Simulation summary

1. wurtzite GaN (P63mc), Fe on Ga's site next to Si on Ga's site, charge +1, C1 symmetry: PBEsol at r2SCAN's lattice ⟨d(Si–N)⟩ over 4 N neighbors of the defect Si 1.788 angstrom